Simulation summary

near-interface H interstitial in the m-HfO₂(001)/a-SiO₂ stack, 3.2 Å into the amorphous SiO2 from interface 2, bonded to 1 O at charge +1, bonded to 1 Si at charge -1 | HISS (remark: one site in one model; shallow levels aren't counted; its depth differs with its charge) | stable charge with the Fermi level at the VBM of monoclinic HfO2 1 e | stable charge with the Fermi level at the CBM of monoclinic HfO2 -1 e